Relaxed structures from a DFT study of Al on Ge's site at the perfect screw dislocation in Ge (Fd-3m)

They can include metastable forms and reference structures, such as a clean host or a free molecule. Learned potentials proposed many of the starting structures, and made any amorphous part.

The defect in the dipole's cell (AlGe575, charge -1), relaxed in r2SCAN:
576
Lattice="21.2816 -19.7002 2.0054 20.7081 19.7002 -2.014 0 0 16.0607" pbc="T T T"
Ge 30.172 10.251 -1.002
Ge 27.837 9.482 -0.773
Ge 13.868 6.907 -0.66
Ge 13.871 9.366 -0.724
Ge 25.522 6.194 -0.56
Ge 16.188 10.209 -0.582
Ge 23.175 10.286 -0.564
Ge 25.487 13.591 -0.604
Ge 18.554 6.138 -0.487
Ge 20.869 6.983 -0.477
Ge 20.857 9.443 -0.52
Ge 16.184 12.67 -0.545
Ge 23.166 12.748 -0.512
Ge 18.5 13.508 -0.469
Ge 18.588 3.68 -0.342
Ge 18.477 15.967 -0.331
Ge 20.782 16.821 -0.309
Ge 20.716 19.277 -0.052
Ge 14.191 -0.474 0.048
Ge 16.449 0.379 -0.034
Ge 40.807 0.401 0.008
Ge 5.838 0.473 0.086
Ge 30.076 0.538 0.319
Ge 25.733 -3.666 0.39
Ge 14.115 -2.938 0.372
Ge 5.715 2.922 0.373
Ge 36.069 3.619 0.405
Ge 28.041 -2.831 0.542
Ge 33.755 2.749 0.532
Ge 8.048 3.674 0.628
Ge 11.826 -6.296 0.747
Ge 11.837 -3.876 0.667
Ge 8.048 6.154 0.73
Ge 30.463 -6.96 0.873
Ge 31.351 6.969 0.881
Ge 10.361 9.428 1.007
Ge 31.359 9.431 0.953
Ge 9.473 -6.988 1.085
Ge 10.361 6.96 1.089
Ge 32.784 -6.156 1.214
Ge 28.995 6.283 1.213
Ge 12.697 10.205 1.236
Ge 32.747 -3.692 1.342
Ge 28.983 3.865 1.288
Ge 26.677 10.29 1.288
Ge 26.674 12.758 1.349
Ge 7.064 -2.774 1.44
Ge 12.754 2.8 1.404
Ge 15.051 6.108 1.397
Ge 17.361 9.403 1.443
Ge 24.35 9.471 1.425
Ge 15.008 13.488 1.449
Ge 15.073 3.646 1.549
Ge 22.042 6.167 1.539
Ge 17.372 6.943 1.493
Ge 24.358 7.012 1.459
Ge 19.679 10.244 1.486
Ge 19.667 12.703 1.532
Ge 21.981 13.546 1.521
Ge 4.75 -3.641 1.565
Ge 35.09 -2.96 1.583
Ge 26.707 2.919 1.588
Ge 10.755 -0.567 1.673
Ge 19.762 2.856 1.702
Ge 22.069 3.707 1.678
Ge 21.95 16.004 1.667
Ge 34.969 -0.507 1.904
Ge 26.638 0.455 1.916
Ge 17.542 -0.455 2.035
Ge 24.379 -0.399 1.993
Ge 2.29 0.438 1.99
Ge 12.972 0.371 1.963
Ge 19.843 0.402 1.981
Ge 37.287 0.366 1.995
Ge 6.974 -0.339 2.116
Ge 20.038 -16.843 2.277
Ge 22.343 -15.987 2.298
Ge 22.237 -3.699 2.3
Ge 17.595 -2.912 2.276
Ge 24.543 -2.847 2.341
Ge 22.319 -13.529 2.433
Ge 19.955 -7.002 2.437
Ge 22.27 -6.158 2.446
Ge 15.288 -3.756 2.382
Ge 37.254 2.817 2.36
Ge 4.544 3.742 2.387
Ge 17.655 -12.769 2.477
Ge 24.633 -12.688 2.509
Ge 17.648 -10.307 2.528
Ge 24.632 -10.229 2.541
Ge 19.966 -9.463 2.482
Ge 15.301 -6.213 2.522
Ge 15.335 -13.612 2.571
Ge 26.955 -6.929 2.614
Ge 29.306 -3.626 2.622
Ge 10.625 -2.892 2.614
Ge 12.985 -9.498 2.736
Ge 26.945 -9.382 2.682
Ge 12.989 -7.047 2.741
Ge 32.545 3.639 2.67
Ge 29.273 -6.095 2.798
Ge 9.201 3.009 2.762
Ge 32.546 6.107 2.806
Ge 9.104 0.598 3.047
Ge 30.113 0.616 2.972
Ge 30.175 10.265 3.019
Ge 33.972 -7.041 3.237
Ge 8.299 -6.13 3.164
Ge 30.185 3.022 3.213
Ge 11.55 6.118 3.168
Ge 8.316 -3.655 3.284
Ge 11.553 3.646 3.313
Ge 27.845 7.019 3.289
Ge 13.863 9.401 3.297
Ge 27.844 9.479 3.275
Al 31.595 -2.871 3.354
Ge 13.874 6.935 3.362
Ge 16.189 10.217 3.434
Ge 23.172 10.277 3.449
Ge 25.483 13.578 3.398
Ge 18.547 6.13 3.525
Ge 25.523 6.199 3.464
Ge 20.864 6.976 3.534
Ge 20.854 9.435 3.491
Ge 16.178 12.676 3.467
Ge 23.165 12.738 3.499
Ge 18.494 13.517 3.549
Ge 36.276 -3.753 3.595
Ge 3.545 -2.837 3.634
Ge 16.265 2.817 3.617
Ge 25.543 3.741 3.592
Ge 38.585 -2.915 3.699
Ge 23.238 2.891 3.708
Ge 18.577 3.67 3.669
Ge 18.47 15.977 3.688
Ge 20.776 16.826 3.711
Ge 38.531 -0.456 3.943
Ge 27.975 -0.345 3.864
Ge 3.379 -0.393 3.987
Ge 21.007 -0.423 4.02
Ge 16.31 0.37 3.987
Ge 23.29 0.436 3.99
Ge 33.937 0.374 4.039
Ge 40.832 0.4 3.994
Ge 20.693 19.28 3.992
Ge 13.99 -0.49 4.098
Ge 5.637 0.46 4.067
Ge 23.522 -16.808 4.277
Ge 18.859 -16.032 4.32
Ge 18.764 -3.733 4.3
Ge 21.07 -2.878 4.275
Ge 18.79 -6.191 4.438
Ge 25.741 -3.637 4.422
Ge 14.112 -2.939 4.386
Ge 31.737 -0.581 4.353
Ge 5.713 2.923 4.39
Ge 36.069 3.651 4.431
Ge 18.833 -13.57 4.463
Ge 25.81 -13.501 4.519
Ge 21.149 -12.722 4.451
Ge 21.142 -10.261 4.493
Ge 23.46 -9.417 4.533
Ge 16.476 -7.03 4.517
Ge 23.455 -6.954 4.48
Ge 28.061 -2.794 4.498
Ge 14.166 -12.788 4.628
Ge 16.48 -9.49 4.552
Ge 25.774 -6.106 4.573
Ge 11.78 -3.689 4.643
Ge 33.756 2.802 4.58
Ge 28.131 -12.681 4.693
Ge 14.165 -10.333 4.693
Ge 28.134 -10.223 4.704
Ge 11.781 -6.168 4.748
Ge 7.992 3.862 4.684
Ge 8.003 6.282 4.761
Ge 30.474 -6.962 4.873
Ge 31.358 6.949 4.885
Ge 30.461 -9.427 4.957
Ge 10.366 9.436 5.02
Ge 31.356 9.416 4.963
Ge 9.466 -6.969 5.111
Ge 10.357 6.974 5.096
Ge 32.834 -6.276 5.245
Ge 29.041 6.152 5.248
Ge 32.843 -3.858 5.274
Ge 12.699 10.206 5.287
Ge 26.659 10.314 5.302
Ge 7.075 -2.816 5.421
Ge 29.043 3.674 5.353
Ge 15.051 6.09 5.41
Ge 24.344 9.471 5.442
Ge 26.658 12.77 5.369
Ge 12.764 2.761 5.45
Ge 17.371 6.936 5.509
Ge 24.349 7.011 5.476
Ge 17.363 9.399 5.456
Ge 19.682 10.242 5.5
Ge 19.673 12.703 5.542
Ge 15.015 13.485 5.475
Ge 21.99 13.55 5.533
Ge 4.756 -3.662 5.566
Ge 35.11 -2.952 5.62
Ge 26.712 2.916 5.606
Ge 15.082 3.623 5.568
Ge 22.034 6.17 5.552
Ge 9.072 0.551 5.688
Ge 19.754 2.857 5.712
Ge 22.061 3.712 5.689
Ge 21.962 16.011 5.677
Ge 35.179 -0.482 5.935
Ge 26.837 0.466 5.89
Ge 17.536 -0.458 6
Ge 6.857 -0.388 5.98
Ge 24.516 -0.39 6.004
Ge 19.819 0.401 5.969
Ge 37.436 0.373 6.014
Ge 12.854 0.326 6.127
Ge 2.286 0.436 6.058
Ge 20.046 -16.846 6.286
Ge 22.352 -15.994 6.308
Ge 22.244 -3.688 6.321
Ge 17.586 -2.913 6.281
Ge 22.329 -13.534 6.446
Ge 15.282 -3.762 6.4
Ge 24.555 -2.838 6.371
Ge 37.277 2.819 6.362
Ge 4.541 3.742 6.4
Ge 17.66 -12.753 6.496
Ge 24.643 -12.689 6.523
Ge 17.653 -10.294 6.545
Ge 19.97 -9.453 6.501
Ge 19.962 -6.994 6.457
Ge 15.3 -6.22 6.529
Ge 22.277 -6.148 6.463
Ge 15.344 -13.592 6.599
Ge 24.637 -10.23 6.555
Ge 26.957 -6.944 6.62
Ge 9.202 2.875 6.629
Ge 12.979 -9.498 6.72
Ge 26.962 -9.411 6.688
Ge 12.979 -7.038 6.705
Ge 29.288 -3.649 6.652
Ge 32.511 3.635 6.713
Ge 29.282 -6.121 6.809
Ge 10.627 -3.021 6.777
Ge 32.525 6.11 6.833
Ge 31.723 -0.602 6.955
Ge 30.172 10.25 7.029
Ge 10.726 -0.612 7.061
Ge 8.278 -6.127 7.19
Ge 31.651 -3.023 7.212
Ge 11.53 6.111 7.175
Ge 33.977 -7.041 7.302
Ge 8.277 -3.657 7.332
Ge 11.513 3.637 7.296
Ge 27.835 7.03 7.255
Ge 13.875 9.355 7.308
Ge 27.837 9.48 7.26
Ge 30.199 2.872 7.381
Ge 13.871 6.899 7.373
Ge 16.191 10.205 7.45
Ge 25.488 13.59 7.426
Ge 18.555 6.137 7.543
Ge 25.523 6.193 7.471
Ge 20.858 9.442 7.509
Ge 23.176 10.286 7.466
Ge 16.188 12.666 7.483
Ge 23.167 12.748 7.518
Ge 36.289 -3.757 7.612
Ge 3.567 -2.841 7.639
Ge 16.283 2.824 7.643
Ge 25.538 3.735 7.61
Ge 20.87 6.982 7.554
Ge 18.503 13.507 7.562
Ge 38.589 -2.912 7.73
Ge 23.229 2.891 7.714
Ge 18.588 3.68 7.688
Ge 18.483 15.967 7.702
Ge 20.787 16.822 7.723
Ge 33.851 0.321 7.892
Ge 38.53 -0.457 8.009
Ge 3.52 -0.392 8.009
Ge 20.981 -0.422 8.009
Ge 27.855 -0.388 8.028
Ge 16.448 0.378 7.996
Ge 23.282 0.434 7.955
Ge 40.811 0.404 8.038
Ge 20.718 19.278 7.979
Ge 14.19 -0.475 8.079
Ge 5.838 0.472 8.116
Ge 23.516 -16.805 8.303
Ge 18.872 -16.022 8.331
Ge 18.753 -3.727 8.313
Ge 21.059 -2.877 8.288
Ge 30.073 0.548 8.333
Ge 25.757 -3.661 8.433
Ge 14.114 -2.939 8.402
Ge 5.716 2.922 8.403
Ge 36.073 3.624 8.433
Ge 18.842 -13.565 8.474
Ge 25.812 -13.499 8.543
Ge 21.155 -12.72 8.462
Ge 21.146 -10.261 8.506
Ge 23.463 -9.418 8.547
Ge 16.466 -7.031 8.534
Ge 23.455 -6.959 8.495
Ge 18.781 -6.187 8.452
Ge 14.149 -12.776 8.647
Ge 16.473 -9.49 8.569
Ge 25.776 -6.123 8.586
Ge 28.08 -2.819 8.567
Ge 33.76 2.756 8.561
Ge 14.146 -10.308 8.707
Ge 11.835 -3.877 8.697
Ge 8.049 3.673 8.658
Ge 28.125 -12.661 8.76
Ge 28.13 -10.207 8.751
Ge 11.826 -6.297 8.777
Ge 8.048 6.152 8.76
Ge 30.466 -6.963 8.891
Ge 31.351 6.968 8.911
Ge 30.467 -9.431 8.976
Ge 10.361 9.424 9.037
Ge 31.358 9.43 8.984
Ge 9.472 -6.988 9.115
Ge 10.362 6.956 9.119
Ge 28.997 6.276 9.248
Ge 32.782 -6.162 9.255
Ge 28.989 3.856 9.327
Ge 12.7 10.193 9.264
Ge 26.677 10.29 9.319
Ge 32.772 -3.68 9.353
Ge 12.754 2.798 9.434
Ge 15.054 6.102 9.429
Ge 26.675 12.758 9.38
Ge 7.065 -2.775 9.47
Ge 17.373 6.941 9.523
Ge 24.358 7.011 9.489
Ge 17.364 9.4 9.474
Ge 24.35 9.471 9.456
Ge 19.681 10.243 9.517
Ge 15.013 13.483 9.479
Ge 4.751 -3.641 9.594
Ge 35.108 -2.941 9.623
Ge 26.709 2.918 9.62
Ge 15.074 3.641 9.581
Ge 22.042 6.167 9.569
Ge 19.67 12.702 9.563
Ge 21.984 13.546 9.551
Ge 10.754 -0.568 9.703
Ge 19.762 2.856 9.732
Ge 22.068 3.707 9.708
Ge 21.955 16.004 9.697
Ge 34.986 -0.491 9.919
Ge 26.635 0.453 9.944
Ge 24.376 -0.399 10.023
Ge 2.292 0.439 10.02
Ge 12.971 0.37 9.993
Ge 19.842 0.402 10.012
Ge 37.303 0.371 10.023
Ge 17.541 -0.455 10.066
Ge 6.974 -0.34 10.146
Ge 20.04 -16.841 10.307
Ge 22.346 -15.984 10.328
Ge 22.237 -3.699 10.329
Ge 17.591 -2.912 10.306
Ge 15.285 -3.756 10.412
Ge 24.545 -2.846 10.37
Ge 37.256 2.821 10.389
Ge 4.545 3.742 10.417
Ge 22.322 -13.525 10.463
Ge 17.657 -12.766 10.507
Ge 24.637 -12.683 10.539
Ge 19.967 -9.461 10.513
Ge 19.956 -7.001 10.467
Ge 22.27 -6.157 10.475
Ge 15.337 -13.609 10.601
Ge 17.649 -10.305 10.558
Ge 24.637 -10.222 10.572
Ge 26.959 -6.918 10.645
Ge 15.3 -6.214 10.552
Ge 10.625 -2.893 10.644
Ge 26.954 -9.377 10.712
Ge 29.313 -3.648 10.712
Ge 32.547 3.637 10.697
Ge 12.984 -9.499 10.767
Ge 12.988 -7.048 10.772
Ge 29.298 -6.123 10.837
Ge 9.201 3.008 10.792
Ge 32.544 6.106 10.838
Ge 30.096 0.592 10.966
Ge 30.175 10.264 11.05
Ge 9.104 0.598 11.077
Ge 8.299 -6.13 11.195
Ge 11.55 6.116 11.199
Ge 33.98 -7.053 11.262
Ge 8.316 -3.655 11.314
Ge 30.195 3.001 11.251
Ge 11.554 3.645 11.344
Ge 27.845 7.017 11.321
Ge 13.866 9.395 11.326
Ge 27.844 9.478 11.306
Ge 31.626 -2.889 11.381
Ge 13.876 6.93 11.392
Ge 25.484 13.579 11.428
Ge 25.523 6.199 11.495
Ge 20.854 9.435 11.522
Ge 16.191 10.214 11.464
Ge 23.172 10.278 11.479
Ge 16.181 12.673 11.5
Ge 23.165 12.738 11.53
Ge 36.281 -3.757 11.626
Ge 16.265 2.816 11.648
Ge 25.542 3.74 11.623
Ge 18.547 6.129 11.556
Ge 20.863 6.976 11.565
Ge 18.497 13.515 11.578
Ge 38.59 -2.915 11.73
Ge 3.549 -2.837 11.664
Ge 23.237 2.891 11.739
Ge 18.577 3.669 11.699
Ge 18.476 15.976 11.717
Ge 20.78 16.825 11.74
Ge 27.967 -0.345 11.898
Ge 38.535 -0.456 11.974
Ge 3.38 -0.393 12.018
Ge 16.31 0.37 12.019
Ge 23.289 0.436 12.021
Ge 40.836 0.4 12.025
Ge 20.694 19.279 12.024
Ge 13.99 -0.49 12.129
Ge 21.005 -0.422 12.05
Ge 33.964 0.365 12.055
Ge 5.638 0.46 12.098
Ge 23.522 -16.808 12.307
Ge 18.761 -3.733 12.329
Ge 21.065 -2.879 12.302
Ge 31.746 -0.571 12.344
Ge 18.861 -16.03 12.351
Ge 25.743 -3.64 12.446
Ge 14.111 -2.939 12.417
Ge 5.713 2.923 12.421
Ge 18.833 -13.569 12.493
Ge 25.809 -13.501 12.55
Ge 21.15 -12.722 12.482
Ge 21.142 -10.261 12.523
Ge 16.475 -7.032 12.547
Ge 23.454 -6.954 12.51
Ge 18.788 -6.191 12.468
Ge 36.065 3.64 12.463
Ge 16.479 -9.491 12.582
Ge 23.461 -9.417 12.564
Ge 25.774 -6.108 12.606
Ge 28.063 -2.782 12.565
Ge 33.746 2.795 12.61
Ge 14.165 -12.791 12.658
Ge 28.13 -12.684 12.723
Ge 14.164 -10.335 12.724
Ge 28.131 -10.227 12.737
Ge 11.779 -3.689 12.674
Ge 7.992 3.861 12.714
Ge 11.781 -6.168 12.779
Ge 8.002 6.281 12.792
Ge 30.467 -6.981 12.918
Ge 31.356 6.948 12.916
Ge 30.46 -9.442 12.992
Ge 31.356 9.415 12.993
Ge 9.466 -6.969 13.142
Ge 10.357 6.972 13.128
Ge 10.364 9.433 13.056
Ge 32.824 -6.298 13.255
Ge 32.825 -3.877 13.321
Ge 29.041 6.147 13.278
Ge 12.697 10.209 13.307
Ge 26.658 10.316 13.331
Ge 29.045 3.666 13.385
Ge 15.051 6.091 13.442
Ge 26.657 12.772 13.399
Ge 7.076 -2.816 13.452
Ge 12.764 2.761 13.482
Ge 17.371 6.937 13.539
Ge 24.348 7.012 13.506
Ge 17.362 9.399 13.488
Ge 24.344 9.472 13.472
Ge 19.682 10.242 13.53
Ge 15.014 13.486 13.502
Ge 4.758 -3.661 13.596
Ge 35.109 -2.947 13.637
Ge 26.711 2.916 13.637
Ge 15.082 3.623 13.6
Ge 22.034 6.171 13.583
Ge 19.673 12.703 13.574
Ge 21.99 13.55 13.563
Ge 9.073 0.552 13.719
Ge 19.754 2.857 13.743
Ge 22.06 3.712 13.719
Ge 21.962 16.01 13.708
Ge 26.837 0.467 13.931
Ge 17.536 -0.459 14.031
Ge 35.18 -0.483 13.97
Ge 6.858 -0.387 14.011
Ge 24.514 -0.391 14.034
Ge 19.819 0.401 13.999
Ge 37.438 0.369 14.045
Ge 2.286 0.436 14.089
Ge 12.854 0.326 14.158
Ge 20.046 -16.846 14.317
Ge 22.352 -15.995 14.339
Ge 22.239 -3.691 14.344
Ge 17.586 -2.913 14.312
Ge 15.282 -3.762 14.43
Ge 24.547 -2.84 14.392
Ge 37.275 2.815 14.396
Ge 4.541 3.741 14.43
Ge 22.328 -13.535 14.477
Ge 17.657 -12.758 14.526
Ge 19.968 -9.456 14.531
Ge 19.959 -6.997 14.486
Ge 22.274 -6.151 14.493
Ge 15.338 -13.599 14.629
Ge 24.642 -12.691 14.554
Ge 17.65 -10.298 14.575
Ge 24.634 -10.232 14.587
Ge 15.3 -6.22 14.559
Ge 26.96 -9.415 14.721
Ge 12.978 -7.038 14.735
Ge 26.952 -6.949 14.654
Ge 29.273 -3.656 14.702
Ge 9.203 2.876 14.66
Ge 32.506 3.631 14.748
Ge 12.978 -9.499 14.751
Ge 29.275 -6.129 14.85
Ge 10.627 -3.021 14.808
Ge 32.523 6.107 14.863
Ge 31.717 -0.632 14.988
Ge 10.726 -0.611 15.092
Ge 8.278 -6.126 15.22
Ge 11.529 6.112 15.207
Ge 33.975 -7.038 15.33
Ge 31.636 -3.049 15.253
Ge 11.513 3.638 15.327
Ge 27.833 7.033 15.281
Ge 8.277 -3.656 15.363
Ge 30.196 2.86 15.415
Ge 36.285 -3.756 15.642
Ge 25.536 3.737 15.64
Ge 3.567 -2.841 15.67
Ge 16.283 2.825 15.674
Ge 23.229 2.891 15.744
Ge 38.587 -2.913 15.751
Ge 33.844 0.308 15.926
Ge 38.525 -0.46 16.044
Ge 3.52 -0.392 16.04
Ge 20.982 -0.423 16.039
Ge 23.283 0.433 15.987
Ge 27.855 -0.395 16.065
Ge 23.515 -16.806 16.334
Ge 18.756 -3.728 16.342
Ge 21.061 -2.878 16.316
Ge 18.87 -16.025 16.361
Ge 18.839 -13.568 16.505
Ge 21.153 -12.723 16.492
Ge 21.143 -10.265 16.536
Ge 23.451 -6.964 16.525
Ge 18.781 -6.188 16.482
Ge 25.811 -13.501 16.574
Ge 16.473 -9.492 16.599
Ge 23.459 -9.422 16.577
Ge 16.466 -7.032 16.564
Ge 25.768 -6.128 16.619
Ge 14.147 -12.779 16.678
Ge 14.146 -10.31 16.737
Ge 28.124 -12.662 16.79
Ge 28.128 -10.209 16.784
Ge 30.463 -9.427 17.009
